DFT results

Si(110), with one H on each top Si atom, reaction AsH3 → AsH2* + H* (opening one of the surface's Si-Si bonds), 1.25 nm² cell / r2SCAN+rVV10 (remark: this method missed its lab check on barriers) / ETS − EIS, with the adsorbed state as initial state (IS): 2.17 eV / ΔETS (vs. separated reactants): 2.02 eV
α-cristobalite SiO2(101) with 4.9 single silanols per nm², reaction O-SiH2(NEt2)* + H2O → O-SiH2(OH)* + HNEt2 (co-reactant's ligand exchange; following O-H* + SiH2(NEt2)2 → O-SiH2(NEt2)* + HNEt2; the grafted Si is bonded to one O of the surface), 1.63 nm² cell / ωB97M-V//r2SCAN+rVV10 (remark: r2SCAN+rVV10 missed its lab check on barriers; the saddle covers only part of the step) / surface reaction barrier from the adsorbed reactant, E_act: 0.61 eV / relative energy of the transition state (zero = separated reactants): -0.03 eV / barrier for the back reaction of the adsorbed products: 1.07 eV / effective energy barrier including the desorption step (largest climb from any state to any later state): 0.85 eV
Si0.5Ge0.5(100)-(2×1) slab with every dimer atom bonded to a single H, etch step (*Ge)Ge(OH)3 + H2O(g) + H2O(g) → *GeH + Ge(OH)4(g) + H2O(g) (H2O breaking the last Ge-Ge back bond, with a second H2O as the proton's relay; once the site has reacted with 2 H2O), 1.22 nm² slab cell / RPBE//r2SCAN+rVV10 (remark: r2SCAN+rVV10 missed its lab check on barriers; a higher saddle may lie on the way; a lower path may exist; one random arrangement of the alloy) / forward activation barrier starting from the adsorbed reactant: 1.77 eV / apparent activation barrier relative to the separated reactants: 1.25 eV / ETS − E_products(ads): 1.50 eV
amorphous Al2O3 slab terminated by 7.2 F per nm², reaction Ru(tmm)(CO)3 → Ru(tmm)(CO)2* + CO (Ru(tmm)(CO)3 = tricarbonyl(trimethylenemethane)ruthenium), in-plane cell area 1.11 nm² / r2SCAN+rVV10 (remark: this method missed its lab check on barriers; one patch of a glass that a learned potential made; the slab has a lower form) / ETS − EIS, with the adsorbed state as initial state (IS): 1.60 eV / ΔETS (vs. separated reactants): 0.49 eV
β-Si3N4(0001) with surface group densities of 6.0 nm⁻² (OH) and 6.0 nm⁻² (NH), reaction O-H* + Hf(OiPr)4 → O-Hf(OiPr)3* + iPrOH (Hf(OiPr)4 = tetraisopropoxohafnium), in-plane cell area 1.50 nm² / r2SCAN+rVV10 (remark: this method missed its lab check on barriers; the slab has a lower form) / ETS − EIS, with the adsorbed state as initial state (IS): 0.39 eV / ΔETS (vs. separated reactants): -1.32 eV